First-principles data

## scandium iron silicide Sc$_{2}$Fe$_{3}$Si in P6$_{3}$/mmc
AM05 results
density of states within about 0.4 eV of the Fermi level: 0.890 states/eV per atom
spin polarisation near the Fermi level: -18.58 %
largest spin moment on one atom: 1.581 μB

## Nb-Mo-Co compound Nb$_{3}$Mo$_{2}$Co in P4/mmm
r2SCAN+rVV10 results
density of states within about 0.4 eV of the Fermi level: 0.846 states/eV per atom

## vanadium molybdenum silicide V$_{3}$Mo$_{3}$Si$_{2}$ in R32
BEEF-vdW results
density of states within about 0.4 eV of the Fermi level: 0.543 states/eV per atom

## zirconium titanium iron hydride Zr$_{3}$TiFe$_{4}$H$_{4}$ in Fmm2
r2SCAN+rVV10 results
remark: doubtful: the cells may be in different spin or electronic states, so their differences needn't come from the stated change
density of states within about 0.4 eV of the Fermi level: 0.433 states/eV per atom
energy of mixing from TiFeH and ZrFeH in the Pmma structure: -0.139 meV/atom

## scandium gallium arsenide Sc$_{10}$Ga$_{3}$As$_{3}$ in P-62m
HSE results
remark: doubtful: the average over energy may be far from the value at the Fermi level itself, and can even change the other way
density of states within about 0.4 eV of the Fermi level: 0.439 states/eV per atom

## manganese cobalt germanide MnCo$_{2}$Ge in Fm-3m, cobalt-site indium (In$_\text{Co}$), 1 of 16 replaced
DFT-LDA results
density of states within about 0.4 eV of the Fermi level: 0.588 states/eV per atom
net spin moment of the cell: 40.15 μB
largest spin moment on one atom: 2.975 μB

## Ge$_{2}$Si$_{3}$C$_{3}$ in Pm
HSE results
density of states within about 0.4 eV of the Fermi level: 0.153 states/eV per atom

## nickel aluminum telluride Ni$_{6}$AlTe$_{2}$ in Cm
DFT-LDA results
density of states within about 0.4 eV of the Fermi level: 0.781 states/eV per atom

## niobium telluride NbTe$_{5}$ in Cmcm, neutral missing tellurium atom (V$_\text{Te}$) (6-fold site), cell size N$_{atoms}$ = 36
mBEEF results
density of states within about 0.4 eV of the Fermi level: 0.372 states/eV per atom

## PtSeTe in P-3m1, neutral selenium-on-platinum antisite defect (Se$_\text{Pt}$) (next to 3 Se and 3 Te), cell size N$_{atoms}$ = 36
TM results
density of states within about 0.4 eV of the Fermi level: 0.346 states/eV per atom

## cobalt tin antimonide Co$_{4}$SnSb$_{12}$ in Im-3, neutral missing cobalt atom (V$_\text{Co}$), cell size N$_{atoms}$ = 34
r²SCAN results
density of states within about 0.4 eV of the Fermi level: 0.373 states/eV per atom

## rhodium platinum germanide RhPtGe in F-43m, neutral rhodium-on-germanium antisite defect (Rh$_\text{Ge}$), cell size N$_{atoms}$ = 24
GGA-PBEsol results
density of states within about 0.4 eV of the Fermi level: 0.564 states/eV per atom

## IrGa2 in P-62m, neutral Ga vacancy (12-fold site), 27-atom cell
HSE results
density of states within about 0.4 eV of the Fermi level: 0.255 states/eV per atom

## molybdenum boride Mo$_{3}$B$_{2}$ in P4/mbm, molybdenum-site zirconium (Zr$_\text{Mo}$) (12-fold site), 1 of 18 replaced
rMS-RPBEl results
density of states within about 0.4 eV of the Fermi level: 0.515 states/eV per atom

## Ru-Sn compound RuSn$_{2}$ in I4/mcm, tin-site tungsten (W$_\text{Sn}$), 25% W-doped
TM results
density of states within about 0.4 eV of the Fermi level: 0.596 states/eV per atom

## Ru-In-Sn compound Ru$_{2}$InSn in P4/mmm
r2SCAN+D3(BJ)-ATM results
density of states within about 0.4 eV of the Fermi level: 0.477 states/eV per atom

## Mg-Rh-Ga compound Mg$_{4}$RhGa in I4/mcm, gallium-site lead (Pb$_\text{Ga}$), 1 of 4 replaced
TPSS results
density of states within about 0.4 eV of the Fermi level: 0.380 states/eV per atom

## tantalum germanide Ta$_{10}$Ge$_{7}$ in P-31m
GGA-PBEsol results
density of states within about 0.4 eV of the Fermi level: 0.464 states/eV per atom

## L12 PdCu$_{3}$, palladium-site bismuth (Bi$_\text{Pd}$), 1 of 8 replaced
AM05 results
density of states within about 0.4 eV of the Fermi level: 0.316 states/eV per atom

## MnGa$_{2}$SbO$_{8}$ in Cmmm, neutral missing gallium atom (V$_\text{Ga}$), cell size N$_{atoms}$ = 24
r²SCAN results
density of states within about 0.4 eV of the Fermi level: 0.397 states/eV per atom
spin polarisation near the Fermi level: 87.23 %
net spin moment of the cell: 1 μB
largest spin moment on one atom: 2.086 μB

## calcium iron silicide CaFe$_{2}$Si$_{2}$ in I4/mmm, silicon-site germanium (Ge$_\text{Si}$), 1 of 10 replaced
GGA-PBEsol results
density of states within about 0.4 eV of the Fermi level: 0.875 states/eV per atom
spin polarisation near the Fermi level: -40.23 %
net spin moment of the cell: 7.212 μB
largest spin moment on one atom: 0.880 μB

## Ta-Mo compound Ta$_{11}$Mo$_{5}$ in Pm
HSE results
density of states within about 0.4 eV of the Fermi level: 0.858 states/eV per atom

## V-Rh-Ga compound V$_{2}$RhGa in I4/mmm, gallium-site indium (In$_\text{Ga}$), 1 of 8 replaced
GGA-PBEsol results
density of states within about 0.4 eV of the Fermi level: 0.782 states/eV per atom

## lanthanum platinum aluminum silicide LaPtAlSi$_{2}$ in I4mm, neutral aluminum-on-lanthanum antisite defect (Al$_\text{La}$), cell size N$_{atoms}$ = 45
HSE results
density of states within about 0.4 eV of the Fermi level: 0.291 states/eV per atom